Simulation summary

[r2SCAN with spin-orbit coupling] bismuth selenide iodide (BiSeI) (#62): r2SCAN spin splitting at the valence band maximum = 0.000 meV, r2SCAN Rashba coefficient α_R at the valence band maximum = 0.00 eV Å, CB-edge spin splitting Δ_c from r2SCAN = 0.000 meV, r²SCAN conduction-band-edge Rashba constant = 0.00 eV Å, valley splitting Δ_v of the valence band edge at the r²SCAN level = 0.000 meV